First-principles data

crystal	space group	case	method	result
KHS (potassium sulfhydrate)	#160	(11-20) slab, thickness t = 4.9 Å	HSE06	electron affinity 1.56 eV
RuIrO4	I41md	(110) surface, 6.7 Å film	PBEsol	surface energy per unit area 2.03 J/m2
Ca1 Co2 Si2	#139	(100) slab, thickness t = 7.7 Å	PBEsol	surface energy per unit area 2.02 J/m2
C4 Nb1 Ta6 V1	#156	neutral vanadium-on-niobium antisite, calculated in a cell of 48 atoms	HSE06	calculated E_LUMO − E_HOMO 0.000 eV
Ni5 Pt4	-	(100) film, ~8 Å thick ({110} of the parent cubic lattice), outermost Ni replaced by Fe	r2SCAN	workfunction 4.35 eV
YbBO3 (ytterbium orthoborate)	#167	Al_B defect, 1 in every 8 substituted	r2SCAN	energy of substitution 0.02 eV
Ac1 Cu1 F6	#166	(11-20) slab, thickness t = 3.6 Å	SevenNet-0 (machine-learned potential)	surface energy per unit area 0.38 J/m2
In6 La1 Mg2 Pr1 Pt2	#25	-	PBEsol+SOC	D(E) averaged from about 0.4 eV below to about 0.4 eV above EF 0.723 states/eV per atom; largest local magnetic moment (spin contribution) 2.087 μB; largest magnitude of the atomic orbital moment μL 1.489 μB
Br3 Li2 Rb1	#71	-	PET-OMAD-S+D3(BJ) (machine-learned potential)	cell volume per atom 25.1 A^3/atom
Cs5CuAs2	R-3m	(10-10) surface, 8.8 Å film	HSE06	workfunction 1.56 eV
ordered La4Si0.5Ge0.5P2Se	#2	-	PBEsol	cell volume per atom 27.5 A^3/atom
Cu3 Fe1 Pt1	#8	-	EAM (force field)	cell volume per atom 12.2 A^3/atom
Ti2TaMo6	C2/m	-	PET-MAD-S 1.6 (machine-learned potential)	Voigt–Reuss–Hill shear modulus 78.06 GPa; VRH-averaged elastic modulus E 203.0 GPa; Poisson's ratio from the Hill-averaged bulk and shear moduli 0.300; polycrystalline longitudinal sound velocity 5.281 km s⁻¹; shear sound speed (polycrystalline) 2.822 km s⁻¹; Debye temperature ΘD from the average sound velocity 372.1 K
Au3 Co2 Hf3	#189	-	PBEsol	bulk modulus B0 174 GPa
Pb2 S1 Se2 Sn1	#164	Sb_Sn defect, 1 in every 4 substituted	rSCAN	calculated E_LUMO − E_HOMO 0.000 eV
La3NTeSe	P21/m	(010) surface, 8.4 Å film	optB88-vdW	D(E) averaged from about 0.2 eV below to about 0.2 eV above EF 0.757 states/eV per atom